DFT results

formula; space group; case; method; maximum directional lattice thermal conductivity κ_lat at room temperature with the HSE06 hybrid functional [W/mK]; HSE06-BTE average κ_lat at room temperature with no isotope scattering [W/mK]; relative weight of the four-phonon channel in the scattering of phonons that carry heat, from HSE06-based Boltzmann transport at room temperature [%]; cutoff MFP giving half of the total lattice thermal conductivity at room temperature by the BTE with the HSE06 hybrid functional [nm]; lattice thermal conductivity along the a axis at room temperature from the Boltzmann transport equation with HSE06 [W/mK]; κL along b at room temperature (BTE, HSE06) [W/mK]
Ba2TiO4; P21/c; temperature: 300; HSE; 1.32; 1.10; 14.5; 10.8; 1.03; 1.32
TlSrMg3V3O12; No. 15; temperature: 300; HSE; 1.79; 1.43; 13.9; 3.7; 1.33; 1.17
PbNb2O6; No. 60; temperature: 300; HSE; 2.26; 1.61; 11.7; 3.7; 1.31; 1.22